With optPBE-vdW, we obtain for a neutral vacancy on the B sublattice in MgB2F8 (C2/m) (calculated in a cell of 33 atoms) a net μ_spin per cell of 1 μB and a largest local magnetic moment (spin contribution) of 0.453 μB. Calculations on a Co substitutional on Al in AlN (F-43m) (site fraction 1/27) with r2SCAN+rVV10 yield a net μ_spin per cell of 4 μB and a largest local magnetic moment (spin contribution) of 2.715 μB. With rVV10+U, we obtain for a neutral I interstitial in NaNiO6I (P312) (27-atom cell) (remark: doubtful: the moment doesn't fit the electron count, so bands are partly filled on this k-mesh) a net μ_spin per cell of 4.199 μB and a largest local magnetic moment (spin contribution) of 1.566 μB. With HSE06+D3(BJ), we obtain for a S substitutional on Cl in RhTe6Cl3 (R-3c) (site fraction 1/12) (remark: doubtful) a net μ_spin per cell of 0.500 μB and a largest local magnetic moment (spin contribution) of 0.087 μB. With DFT-PBEsol, we obtain for a W substitutional on Ba in Ba2BiTaO6 (R-3) (site fraction 1/6) a net μ_spin per cell of 2 μB and a largest local magnetic moment (spin contribution) of 0.887 μB. With DFT (r2SCAN), we obtain for a neutral P-on-Ga antisite (site 1 of 4) in GaAlP2 (C2) (32-atom cell) (remark: doubtful) a net μ_spin per cell of 0.222 μB and a largest local magnetic moment (spin contribution) of 0.031 μB. Calculations on a Ba substitutional on K in K2LiCrF6 (Fm-3m) (site fraction 1/8) with hybrid DFT (HSE06) yield a net μ_spin per cell of 13 μB and a largest local magnetic moment (spin contribution) of 3.081 μB. Calculations on a Bi substitutional on Sn in Sr2SnO4 (P42/ncm) (site fraction 1/4) with hybrid DFT (HSE06) (remark: doubtful) yield a net μ_spin per cell of 0.500 μB and a largest local magnetic moment (spin contribution) of 0.116 μB. With DFT (LDA), we obtain for Cl substituting for F (site 2 of 6) in BaRh2F12 (P-1) (1 in 24) a net μ_spin per cell of 8 μB and a largest local magnetic moment (spin contribution) of 1.074 μB. With BLYP+D3(BJ), we obtain for a C substitutional on S (site 1 of 3) in wurtz-stannite AgCd2GaS4 (site fraction 1/16) a net μ_spin per cell of 2 μB and a largest local magnetic moment (spin contribution) of 0.912 μB. Calculations on a Cu substitutional on Mg in ordered Mg0.25Zn0.75S0.25Se0.75 (Cm) (site fraction 1/4) with r2SCAN+rVV10 (remark: doubtful: the moment doesn't fit the electron count, so bands are partly filled on this k-mesh) yield a net μ_spin per cell of 0.521 μB and a largest local magnetic moment (spin contribution) of 0.210 μB. Calculations on a Fe substitutional on Zn in ZnO (F-43m) (site fraction 1/16) with optB88-vdW (remark: doubtful: the moment doesn't fit the electron count, so bands are partly filled on this k-mesh) yield a net μ_spin per cell of 4.407 μB and a largest local magnetic moment (spin contribution) of 3.629 μB. Calculations on Al substituting for Ge (site 2 of 2) in Ge2Bi2Te5 (R3m) (1 in 8) with r2SCANh yield a net μ_spin per cell of 1 μB and a largest local magnetic moment (spin contribution) of 0.171 μB. With DFT (LDA), we obtain for a neutral vacancy on the Br sublattice (site 2 of 2) in CsCuBr3 (I4/mmm) (calculated in a cell of 30 atoms) a net μ_spin per cell of 1 μB and a largest local magnetic moment (spin contribution) of 0.286 μB. With DFT-PBEsol, we obtain for a neutral vacancy on the Li sublattice in RbLiSe (P4/nmm) (calculated in a cell of 24 atoms) (remark: doubtful: the moment doesn't fit the electron count, so bands are partly filled on this k-mesh) a net μ_spin per cell of 0.873 μB and a largest local magnetic moment (spin contribution) of 0.108 μB. With DFT (LDA), we obtain for a N substitutional on O (site 1 of 2) in LiGaMn2O6 (R3) (x_N = 16.7%) a net μ_spin per cell of 5 μB and a largest local magnetic moment (spin contribution) of 2.240 μB. With vdW-DF-cx, we obtain for a S substitutional on O in BaRhSbO6 (P312) (x_S = 16.7%) a net μ_spin per cell of 2 μB and a largest local magnetic moment (spin contribution) of 0.905 μB. With hybrid DFT (HSE06), we obtain for a Nb substitutional on Ru in Sr3CoRuO6 (R-3c) (site fraction 1/4) a net μ_spin per cell of 17 μB and a largest local magnetic moment (spin contribution) of 2.707 μB. With DFT-PBEsol, we obtain for a neutral vacancy on the B sublattice in BaGa2B2O7 (Cmcm) (calculated in a cell of 24 atoms) a net μ_spin per cell of 1 μB and a largest local magnetic moment (spin contribution) of 0.844 μB. Calculations on Mn substituting for Zn in InGaZnO4 (R3m) (1 in 4) with r2SCAN+rVV10 yield a net μ_spin per cell of 5 μB and a largest local magnetic moment (spin contribution) of 4.185 μB. Calculations on a Te substitutional on vanadium in Ca3V2O8 (C2/m) (site fraction 1/8) with DFT-PBEsol yield a net μ_spin per cell of 1 μB and a largest local magnetic moment (spin contribution) of 0.290 μB. With PBEsol+D3(BJ), we obtain for a neutral vacancy on the Cl sublattice in ordered LiCl0.5Br0.5 (P-4m2) (calculated in a cell of 32 atoms) a net μ_spin per cell of 1 μB and a largest local magnetic moment (spin contribution) of 0.211 μB. Calculations on Cl substituting for Ge in cubic antiperovskite Ca3GeO (Pm-3m) (1 in 8) with DFT-PBEsol (remark: doubtful) yield a net μ_spin per cell of 0.302 μB and a largest local magnetic moment (spin contribution) of 0.016 μB. With DFT (LDA), we obtain for a Ge substitutional on P in ordered Cs0.5Rb0.5CdP (P-3m1) (site fraction 1/8) (remark: doubtful) a net μ_spin per cell of 0.443 μB and a largest local magnetic moment (spin contribution) of 0.179 μB. With DFT-PBEsol, we obtain for an Ag substitutional on Na (5-fold site) in Na2MnP2O7 (P-1) (site fraction 1/8) a net μ_spin per cell of 20 μB and a largest local magnetic moment (spin contribution) of 4.311 μB. With DFT (r2SCAN), we obtain for a Cl substitutional on O (2-fold site) in ordered Ba1.5Ca0.5GeO4 (P-3m1) (site fraction 1/16) a net μ_spin per cell of 1.001 μB and a largest local magnetic moment (spin contribution) of 0.300 μB. Calculations on a neutral Te-on-Pb antisite (site 7 of 7) in Pb7Se3Te4 (Cm) (calculated in a cell of 42 atoms) with DFT-PBEsol (remark: doubtful: the moment doesn't fit the electron count, so bands are partly filled on this k-mesh) yield a net μ_spin per cell of 0.657 μB and a largest local magnetic moment (spin contribution) of 0.178 μB. Calculations on an Ir substitutional on In in wurtzite InP (P63mc) (site fraction 1/18) with r2SCAN+rVV10 (remark: doubtful) yield a net μ_spin per cell of 0.500 μB and a largest local magnetic moment (spin contribution) of 0.166 μB. Calculations on a Zn substitutional on Si (site 3 of 5) in 15R-SiC (site fraction 1/35) with r2SCAN+D4 yield a net μ_spin per cell of 2 μB and a largest local magnetic moment (spin contribution) of 0.315 μB. With HSE12s, we obtain for a Ge substitutional on Al in Sr2FeAlO6 (P4/mmm) (site fraction 1/4) (remark: doubtful) a net μ_spin per cell of 14.99 μB. With DFT (r2SCAN), we obtain for a Bi substitutional on Te (next to 3 Cd and 1 Zn) in ordered Cd0.2Zn0.8Se0.4Te0.6 (Cm) (site fraction 1/9) (remark: doubtful: the moment doesn't fit the electron count, so bands are partly filled on this k-mesh) a net μ_spin per cell of 0.556 μB and a largest local magnetic moment (spin contribution) of 0.123 μB. With r2SCAN+D3(BJ), we obtain for a neutral vacancy on the Ge sublattice (site 1 of 2) in ZrGe5N8 (I-4) (calculated in a cell of 28 atoms) a net μ_spin per cell of 4 μB and a largest local magnetic moment (spin contribution) of 0.660 μB.